First-principles data

compound & case & theory & remark & result \\
\hline
gaseous Ru(EtCp)(CO) & name: carbonyl(ethylcyclopentadienyl)ruthenium & G0W0@ωB97X-D3(BJ)//ωB97X-D3(BJ) & not checked against measurements & ionization energy of occupied level 25, counted from the highest, degenerate levels grouped 27.0 eV; ionization energy of occupied level 26, counted from the highest, degenerate levels grouped 33.3 eV \\
gaseous Ir(acac)(CO)2 & name: (acetylacetonato)dicarbonyliridium & G0W0@ωB97X-D3(BJ)//ωB97X-D3(BJ) & not checked against measurements & ionization energy of occupied level 25, counted from the highest, degenerate levels grouped 19.8 eV; ionization energy of occupied level 26, counted from the highest, degenerate levels grouped 23.0 eV; ionization energy of occupied level 27, counted from the highest, degenerate levels grouped 24.3 eV; ionization energy of occupied level 28, counted from the highest, degenerate levels grouped 25.1 eV; ionization energy of occupied level 29, counted from the highest, degenerate levels grouped 31.9 eV; ionization energy of occupied level 30, counted from the highest, degenerate levels grouped 34.4 eV \\
gaseous Fe(acac)2 & name: bis(acetylacetonato)iron & G0W0@ωB97X-D3(BJ)//ωB97X-D3(BJ) & not checked against measurements & ionization energy of occupied level 25, counted from the highest, degenerate levels grouped 14.5 eV; ionization energy of occupied level 26, counted from the highest, degenerate levels grouped 14.9 eV; ionization energy of occupied level 27, counted from the highest, degenerate levels grouped 15.0 eV; ionization energy of occupied level 28, counted from the highest, degenerate levels grouped 15.2 eV; ionization energy of occupied level 29, counted from the highest, degenerate levels grouped 16.1 eV; ionization energy of occupied level 30, counted from the highest, degenerate levels grouped 16.2 eV \\
gaseous MoOCl(NEtMe) & name: chloro(ethylmethylamido)oxomolybdenum & G0W0@ωB97X-D3(BJ)//ωB97X-D3(BJ) & not checked against measurements; a ground state's spin is unsure & ionization energy of occupied level 25, counted from the highest, degenerate levels grouped 27.6 eV; ionization energy of occupied level 26, counted from the highest, degenerate levels grouped 28.2 eV \\
gaseous TaF4(NiPr2) & name: (diisopropylamido)tetrafluorotantalum & G0W0@ωB97X-D3(BJ)//ωB97X-D3(BJ) & not checked against measurements & ionization energy of occupied level 25, counted from the highest, degenerate levels grouped 25.7 eV; ionization energy of occupied level 26, counted from the highest, degenerate levels grouped 28.4 eV; ionization energy of occupied level 27, counted from the highest, degenerate levels grouped 35.3 eV; ionization energy of occupied level 28, counted from the highest, degenerate levels grouped 36.1 eV \\
gaseous Rh(hfac)(C2H4)2 & name: bis(ethylene)(hexafluoroacetylacetonato)rhodium & G0W0@ωB97X-D3(BJ)//ωB97X-D3(BJ) & not checked against measurements & ionization energy of occupied level 25, counted from the highest, degenerate levels grouped 18.5 eV; ionization energy of occupied level 26, counted from the highest, degenerate levels grouped 19.6 eV; ionization energy of occupied level 27, counted from the highest, degenerate levels grouped 20.0 eV; ionization energy of occupied level 28, counted from the highest, degenerate levels grouped 20.4 eV; ionization energy of occupied level 29, counted from the highest, degenerate levels grouped 20.9 eV; ionization energy of occupied level 30, counted from the highest, degenerate levels grouped 22.0 eV \\